Computed values

When rock salt AlN (stress-free) is calculated with HSE06 on r²SCAN+rVV10 geometries (remark: the same calculation in r2SCAN+rVV10 missed its lab check), the relative energy with respect to the wurtzite phase is 290.4 meV per formula unit.
We ran ωB97X-V on the TS for the gas-phase reaction of MoO₂Br₂ with Si(CH₃)(OSiH₃)₃ to give MoO₂(CH₃)Br and SiBr(OSiH₃)₃ (singlet path; second reactant: a molecular model of a methyl; surface modeled: a low-k organosilicate) (remark: another of the model's groups binds in the highest saddle, which may lie too low) and found that its Si-Br distance (forming bond) is 2.46 Å and its Mayer bond order of the developing silicon–bromine bond is 0.70.
We ran ωB97M-V/SMD//B3LYP-D4 on aqueous-phase Ge–Si bond scission in the SiGe model cluster GeH₂(SiH₃)-SiH₃ by H2O with the assistance of F⁻ (3 further explicit waters, etchant at 1 mol/L, direct path with no adduct) (remark: this method missed its lab check; no saddle was found, so a constrained structure stands in for it) and found that its free energy of TS1 with respect to the isolated reactants at 25 °C (Ge–O bond forming, Ge–Si bond breaking, hydrogen transfer) is 174.1 kJ/mol.
We ran r²SCAN+rVV10 on the reaction SiH4(g) → SiH3* + H* (dissociative adsorption; SiH3 goes to the Sb atom and H to the Si atom) at the two atoms of one dimer (bare Si and bare Sb) on clean silicon (001) surface with a 2×1 reconstruction (2.36 nm² cell) and found that its ZPE correction to the adsorption energy of the unreacted adsorbed state is 0.02 eV.
When atomic H adsorbed on Mo(110) precovered with 9.1 C per nm² (1.75 nm² cell) is calculated with r²SCAN+rVV10//rev-vdW-DF2 (remark: the same calculation in rev-vdW-DF2 missed its lab check on clean surfaces; the surface itself rearranges; the layer rearranges into a lower form than its reference; may include a further rebuilding of the surface), the formation energy relative to H₂(g) is -1.41 eV.
We ran HSE06 (partly with r²SCAN force constants) + T-matrix and Boltzmann transport on As_Zr in monoclinic ZrO₂ (space group P2₁/c) (charge -1, no free-carrier scattering, averaged over directions) (remark: the same calculation in r2SCAN missed its lab check on dopants that give free carriers; the defect's scattering is probably a little low; the host's anharmonic force constants fit less well than usual) and found that its 300 K lattice thermal conductivity at a defect density of 1E17 cm-3 is 11.1 W m⁻¹ K⁻¹, its lattice component of the thermal conductivity at 300 K with 1 × 10¹⁸ defects per cm³ is 11.1 W m⁻¹ K⁻¹, its lattice thermal conductivity κ_l (300 K, 1e19 defects/cm³) is 11.0 W m⁻¹ K⁻¹, its phonon thermal conductivity at 300 K and a defect density of 1 × 10²⁰ cm⁻³ is 10.1 W m⁻¹ K⁻¹ and its κ_lat(300 K) at a defect concentration of 1×10²¹ cm⁻³ is 6.83 W m⁻¹ K⁻¹.
We ran rev-vdW-DF2//r²SCAN+rVV10 on a full inhibitor layer of aniline (bound by aniline → C6H6N* + H*) on bare NiSi(010) surface, indexed in Pnma with b as the shortest axis (1.13 nm² cell, 2.7 molecules per nm²) (remark: r2SCAN+rVV10 missed its lab check on layers' densities and losses; the slab has a lower form) and found that its total reaction energy of the layer divided by its number of molecules is -1.45 eV and its reaction energy of putting back the most weakly held molecule is -1.07 eV.
We ran r²SCAN+rVV10 on the etch reaction Cu(s) + Hhfac(g) → Cu(hfac)(g) + 0.5 H2(g) of bulk Cu (space group Fm-3m) and found that its overall reaction energy per atom removed is 2.32 eV.
We ran optB88-vdW//rev-vdW-DF2 on the reaction Cu(P(CH3)3)Cp(g) + 3 AlH3(N(CH3)3)(g) → CuAl2(s) + AlCp(g) + 3 N(CH3)3(g) + P(CH3)3(g) + 9/2 H2(g) (remark: this method missed its lab check, putting depositions too far uphill) and found that its reaction energy without zero-point or thermal corrections is 0.40 eV, its free energy of reaction, ΔG_r, at 200 °C and a partial pressure of 1 bar for each gas is -3.00 eV, its free energy of reaction, ΔG_r, at 300 °C and a partial pressure of 1 bar for each gas is -3.66 eV and its free energy of reaction, ΔG_r, at 400 °C and a partial pressure of 1 bar for each gas is -4.31 eV.
When HfCl4 adsorbed on a full inhibitor layer of acetic acid (bound by AcOH + OH* → C2H3O2* + H2O; 3.8 per nm²), less one molecule per cell, on amorphous RuO₂ film on Ru(0001) bearing 3.8 OH/nm² (model of the native oxide on Ru) (1.57 nm² cell) is calculated with rev-vdW-DF2//r²SCAN+rVV10 (remark: not checked against measurements; a better pose may have been missed; its electronic state is in doubt; one patch of a glass that a learned potential made; the reference layer relaxed to a lower form), the molecular ΔE_ads (negative for binding) is -1.44 eV.
When an extra Ru atom in amorphous sp²-bonded BN (charge +2, Fermi level at mid-gap, mean over cells' lowest sites) is calculated with PBEsol on r²SCAN geometries (remark: not checked against measurements; the glass is a bond-switching model; the glass settled further in some cells), the formation energy with μ_Ru = E(bulk Ru) is 3.87 eV and the solution energy (atomic Ru reference) is -3.90 eV.
When gaseous TeH(OMe) (name: hydrido(methoxo)tellurium) is calculated with binary-encounter-Bethe (BEB) theory on Hartree-Fock orbitals with an ωB97M-V threshold (remark: not checked against measurements), the electron collisional ionisation rate coefficient in a Maxwellian plasma with kT_e = 2 eV is 5e-16 m³/s, the electron collisional ionisation rate coefficient in a Maxwellian plasma with kT_e = 3 eV is 3.1e-15 m³/s, the electron collisional ionisation rate coefficient in a Maxwellian plasma with kT_e = 5 eV is 1.7e-14 m³/s and the electron collisional ionisation rate coefficient in a Maxwellian plasma with kT_e = 10 eV is 7.4e-14 m³/s.
We ran ωB97X-D3(BJ) on gaseous Zr(CH2Ph)Cl3⁺ (doublet, rearranged, cation of: (benzyl)trichlorozirconium) and found that its E_ZPE is 3.332 eV.
When the reaction ReBr₅(g) → ReBr₄(g) + Br(g) is calculated with r²SCAN-D4//ωB97X-D3(BJ) (remark: not checked against measurements), the bond dissociation energy at 0 K is 2.27 eV.
When HCl adsorbed on the Ru(0001)(2×2)-O surface with O in hcp hollows at 1/4 ML (coverage 0.99 per nm², reacted: split into Cl (on Ru) and H (on Ru), 1 Cl-H bond opened) is calculated with rev-vdW-DF2 (remark: not checked against measurements; other products may be lower), the reactive adsorption energy from the gas (negative if exothermic) is -1.55 eV.
We ran PBEsol on the nickel silicide Ni₃Si (space group Pm3̄m) (r2SCAN structure) and found that its Fermi velocity averaged over the Fermi surface is 1.78 ×10⁵ m/s.
When the 24 Zn atoms in InGaZnO₄ quenched into the amorphous state at 270 K ps⁻¹ (defect-free, quenched sample 5) is calculated with LAK on r²SCAN geometries (remark: such values missed their lab check; a learned potential made the glass), the mean absolute ⁶⁷Zn quadrupolar coupling constant C_Q over all sites is 22.8 MHz, the mean zinc-67 quadrupolar coupling magnitude C_Q for the 21 atoms with 4 oxygen nearest neighbours is 22.8 MHz and the mean zinc-67 quadrupolar coupling magnitude C_Q for the 3 atoms with 5 oxygen nearest neighbours is 23.3 MHz.
We ran ωB97M(2) with measured sublimation enthalpies and rev-vdW-DF2's formation energy of the solid on the reaction TiCpCl3(g) + 15/2 [AlH(CH3)2]2(g) → Al3Ti(s) + AlCp(g) + 10 Al(CH3)3(g) + AlCl3(g) + 15/2 H2(g) (remark: the same calculation in ωB97M-V missed its lab check) and found that its ΔH(298 K) of reaction is 5.18 eV.
When an O atom (bonded to 2 In and 1 Zn; 3.21 Å from the defect) at an O vacancy (charge +2; the missing O was bonded to 3 In; nearest metals In at 2.6 Å, In at 2.6 Å, In at 2.7 Å, In at 3.1 Å and In at 3.5 Å) in amorphous oxide with a metal composition of In:Ga:Zn = 3:1:1 is calculated with r2SCAN (remark: such values missed their lab check; a learned potential made the glass), the ¹⁷O C_Q is 4.20 MHz and the η_Q is 0.32.
We ran PBEsol on rutile TiO₂–SiO₂ with (110) superlattice ordering (1 and 1 cation planes in turn, stress-free, space group Pmm2, the ideal rutile cell's axes a ≤ b) (remark: the same calculation in r2SCAN+rVV10 missed its lab check; the cell is polar, so this may be a frozen ferroelectric's response; undoped rutile TiO2 comes out much too soft) and found that its soft phonon frequency for polarization along a is 212 cm^-1, its frequency of the soft mode polarized along b is 212 cm^-1, its soft-mode frequency (E ∥ c) is 136 cm^-1, its proportion of the ionic dielectric response along a arising from the soft phonon is 0.48, its soft-mode share of the b-axis lattice permittivity is 0.48 and its Δε_soft/ε_ion along c is 0.12.
When the dissociation of adsorbed Al(CH₃CH(CH₂)CH₃)2Cl into adsorbed Al(CH₃CH(CH₂)CH₃)Cl and CH₃CH(CH₂)CH₃ on Al/Sc-terminated Al₃Sc(111) is calculated with RPBE//rev-vdW-DF2, the activation energy from the adsorbed reactant is 0.69 eV and the E_TS − E(gas-phase reactant) is 0.40 eV.
When aqueous-phase Si–N bond cleavage by H2O in the silicon nitride model cluster Si(OH)₃-NH₂ (6 further explicit waters, in pure water, associative path) is calculated with LC-ωPBE-D3(BJ)/SMD//B3LYP-D4 (remark: this method missed its lab check; ωB97M-V's Si-N barriers are far below those from measured etch rates), the ΔG‡ at 25 °C (maximum rise in G from the reactants or any prior minimum) is 44.2 kJ/mol and the base-10 logarithm of the per-bond Eyring rate (s⁻¹) in neat water at 25 °C is 5.0.
When Hᵢ in W (space group Im3̄m) is calculated with LAK + defect scattering theory, the residual resistivity increase per at.% of defects, dilute limit is 0.513 μΩ cm per at.%.
We ran HSE06 ΔSCF on r²SCAN+rVV10 geometries on a C atom (in C5H9O2; bonded to 2 O and C) of reacted tBuCOOH (split into C5H9O2 (on Si) and H (on O)) on dried a-SiO₂ slab with a free OH coverage of 1.4 nm⁻² and strained Si exposed at the surface (coverage 0.69 per nm²) (remark: not checked against measurements; one small patch, and a learned potential made the glass; the surface is metastable, as it has a lower form; other products may be lower; less sure, as electrons probably drifted into a level that the hole pulls down) and found that its core-level C 1s binding-energy shift (relative to C bonded to 2 O and C in gaseous tBuCOOH) is 0.20 eV.